{"formula": "GeSi6C", "sg": "No. 156", "xc": "DFT (PBEsol)", "DOS within ~0.2 eV of EF [states/eV per atom]": 0.114}
{"formula": "Co3Si (cobalt silicide)", "sg": "No. 194", "case": "biaxially strained by +3% in the (10-10) plane", "xc": "DFT (PBEsol)", "DOS within ~0.2 eV of EF [states/eV per atom]": 1.257, "strain energy Es [meV/atom]": 28.01, "average in-plane normal stress (+ tensile, − compressive) [GPa]": 13.94}